At the GGA-PBE level, La2Au2SnAs (space group P-6m2) (-3% biaxial strain parallel to (0001)) shows a strain perpendicular to the (0001) plane of 4.969 %.